gas-phase dissociative ionization e⁻ + SiH2(OMe) → SiH2⁺ + OCH3 + 2 e⁻ / CCSD(T)//ωB97X-D3(BJ) (remark: not checked against measurements) / thermochemical threshold energy at 0 K 12.83 eV
the gas-phase dissociative electron attachment e⁻ + ZrCp(OH)3 → ZrCp(OH)2 + OH⁻ / r2SCAN-D4//ωB97X-D3(BJ) (remark: not checked against measurements) / thermochemical threshold energy at 0 K 3.33 eV
polar dissociation of an isolated IrO(OH)₂ molecule to Ir(OH)₂⁺ and O⁻ by electron impact / CCSD(T)//ωB97X-D3(BJ) (remark: not checked against measurements; includes a large, rough spin-orbit shift) / thermochemical threshold energy at 0 K 11.87 eV
neutral loss of OH on electron ionization of gaseous ZrF(OH) (products: ZrF⁺ + OH + 2 e⁻) / CCSD(T)//ωB97X-D3(BJ) (remark: not checked against measurements; a ground state's spin is unsure) / thermochemical threshold energy at 0 K 12.29 eV